{"formula": "MgTiPt4Ga2", "sg": "Amm2", "xc": "MACE-MPA-0 (machine-learned potential)", "lowest optical phonon at the zone centre (negative if imaginary) [cm⁻¹]": 55.46}
{"formula": "rhombohedral GeO4Zn2", "sg": "R-3", "case": "-1% uniaxial strain along [0001]", "xc": "hybrid DFT (HSE06)", "lowest optical phonon at the zone centre (negative if imaginary) [cm⁻¹]": 68.14}
{"formula": "tetragonal GeIn4S3", "sg": "I4/mmm", "xc": "MACE-MPA-0 (machine-learned potential)", "lowest optical phonon at the zone centre (negative if imaginary) [cm⁻¹]": 46.94}
{"formula": "Ni2PdAl", "sg": "P4/mmm", "xc": "DFT (r2SCAN)", "lowest optical phonon at the zone centre (negative if imaginary) [cm⁻¹]": 156.6}
{"formula": "HfTiSn4Al6", "sg": "I-42m", "xc": "PET-MAD-S 1.6 (machine-learned potential)", "lowest optical phonon at the zone centre (negative if imaginary) [cm⁻¹]": 84.43}
{"formula": "tetragonal P2SiSn", "sg": "I-42d", "xc": "PET-MAD-S 1.6 (machine-learned potential)", "lowest optical phonon at the zone centre (negative if imaginary) [cm⁻¹]": 43.09}
{"formula": "HfTa2NbC3", "sg": "R3m", "xc": "SevenNet-l3i5 (machine-learned potential)", "lowest optical phonon at the zone centre (negative if imaginary) [cm⁻¹]": 79.72}
{"formula": "orthorhombic WCu5 intermetallic", "sg": "Amm2", "xc": "PET-OMat-S (machine-learned potential)", "lowest optical phonon at the zone centre (negative if imaginary) [cm⁻¹]": 57.45}
{"formula": "monoclinic C5Ge7Pb4", "sg": "Pm", "xc": "PET-OMat-S (machine-learned potential)", "lowest optical phonon at the zone centre (negative if imaginary) [cm⁻¹]": -27.78}
{"formula": "orthorhombic vanadium gallium carbide V3GaC", "sg": "Cmcm", "xc": "PET-MAD-S 1.6 (machine-learned potential)", "lowest optical phonon at the zone centre (negative if imaginary) [cm⁻¹]": 121.0}
{"formula": "tetragonal gold copper gallium sulfide AuCu2GaS4", "sg": "I-42m", "xc": "PET-OMat-S (machine-learned potential)", "lowest optical phonon at the zone centre (negative if imaginary) [cm⁻¹]": 47.35}
{"formula": "orthorhombic CoNi4Pd3 intermetallic", "sg": "Cmmm", "xc": "PET-OMat-S (machine-learned potential)", "lowest optical phonon at the zone centre (negative if imaginary) [cm⁻¹]": 92.75}
{"formula": "Ni2S3", "sg": "R-3", "xc": "MACE-MPA-0 (machine-learned potential)", "lowest optical phonon at the zone centre (negative if imaginary) [cm⁻¹]": 94.28}
{"formula": "Nb2CoZn", "sg": "P4/mmm", "xc": "hybrid DFT (HSE06)", "lowest optical phonon at the zone centre (negative if imaginary) [cm⁻¹]": 130.9}
{"formula": "hexagonal Mg3La3Pt2Ni intermetallic", "sg": "P-62m", "xc": "PET-OMat-S (machine-learned potential)", "lowest optical phonon at the zone centre (negative if imaginary) [cm⁻¹]": 66.60}
{"formula": "tetragonal O3SrTi", "sg": "I4/mcm", "case": "-3% biaxial strain in the (001) plane, other dimensions held", "expt.": "unstrained O3SrTi (Pm-3m): electronic permittivity = 6.1 (from refractive index squared), refractive index = 2.409 (single crystal, at 589 nm); unstrained O3SrTi (phase not stated): size of the birefringence = 0.0024 (single crystal, fully 18O-substituted, approximate low-temperature maximum, under 1.40 kV/cm along [110], rotating analyzer)", "xc": "DFT (PBEsol)", "lowest optical phonon at the zone centre (negative if imaginary) [cm⁻¹]": 64.32, "mean electronic relative permittivity": 6.309, "long-wavelength refractive index (mean over directions)": 2.512, "birefringence (extraordinary less ordinary index)": -0.014}
{"formula": "orthorhombic CoGe2Ni3Si2", "sg": "Amm2", "xc": "SevenNet-0 (machine-learned potential)", "lowest optical phonon at the zone centre (negative if imaginary) [cm⁻¹]": 111.2}
{"formula": "orthorhombic S3Sn4Te", "sg": "Amm2", "xc": "PET-MAD-S 1.6 (machine-learned potential)", "remark": "doubtful: it relaxed to a cell whose proportions differ from the given one's by over 8%", "lowest optical phonon at the zone centre (negative if imaginary) [cm⁻¹]": -86.98}
{"formula": "tetragonal hafnium nickel antimonide Hf4NiSb", "sg": "P4/mcc", "xc": "SevenNet-0 (machine-learned potential)", "lowest optical phonon at the zone centre (negative if imaginary) [cm⁻¹]": 47.83}
{"formula": "cubic strontium ruthenium bismuth oxide Sr2RuBiO6", "sg": "Fm-3m", "xc": "MACE-MPA-0 (machine-learned potential)", "lowest optical phonon at the zone centre (negative if imaginary) [cm⁻¹]": -194.2}
{"formula": "cubic TiTaFePt intermetallic", "sg": "F-43m", "xc": "EAM (force field)", "lowest optical phonon at the zone centre (negative if imaginary) [cm⁻¹]": 132.2}
{"formula": "tetragonal Cl4I2K2S", "sg": "I4/mmm", "xc": "PET-OMat-S (machine-learned potential)", "lowest optical phonon at the zone centre (negative if imaginary) [cm⁻¹]": -41.48}
{"formula": "LuZn2SbO6", "sg": "R3", "xc": "MACE-MPA-0 (machine-learned potential)", "lowest optical phonon at the zone centre (negative if imaginary) [cm⁻¹]": 48.61}
{"formula": "tetragonal zinc tin magnesium selenide Zn2SnMg2Se5", "sg": "I4mm", "xc": "MACE-MPA-0 (machine-learned potential)", "lowest optical phonon at the zone centre (negative if imaginary) [cm⁻¹]": -64.87}
{"formula": "monoclinic C28H16N2", "sg": "C2/c", "xc": "r²SCAN+D3(BJ)", "remark": "doubtful: the cell isn't fully relaxed", "lowest optical phonon at the zone centre (negative if imaginary) [cm⁻¹]": 23.04}
{"formula": "tetragonal Bi4Mg2Pt4TiZr", "sg": "I-4", "xc": "SevenNet-l3i5 (machine-learned potential)", "lowest optical phonon at the zone centre (negative if imaginary) [cm⁻¹]": 48.20}
{"formula": "orthorhombic cobalt indium boride Co3In2B2", "sg": "Cmmm", "xc": "DFT (PBEsol)", "lowest optical phonon at the zone centre (negative if imaginary) [cm⁻¹]": 57.93}
{"formula": "La2YNi9", "sg": "R-3m", "xc": "PET-OMat-S (machine-learned potential)", "lowest optical phonon at the zone centre (negative if imaginary) [cm⁻¹]": 73.79}
{"formula": "VPt5Ag2", "sg": "I4/mmm", "xc": "DFT (PBEsol)", "lowest optical phonon at the zone centre (negative if imaginary) [cm⁻¹]": 84.52}
{"formula": "tetragonal Fe7Mn3PdNi3 intermetallic", "sg": "P4mm", "xc": "DFT (r2SCAN)", "remark": "doubtful", "lowest optical phonon at the zone centre (negative if imaginary) [cm⁻¹]": 47.98}
{"formula": "CaBiS2Br", "sg": "C2/m", "xc": "MACE-MPA-0 (machine-learned potential)", "lowest optical phonon at the zone centre (negative if imaginary) [cm⁻¹]": 33.17}
{"formula": "ZnCdSeTe", "sg": "P3m1", "xc": "DFT (PBEsol)", "lowest optical phonon at the zone centre (negative if imaginary) [cm⁻¹]": 38.34}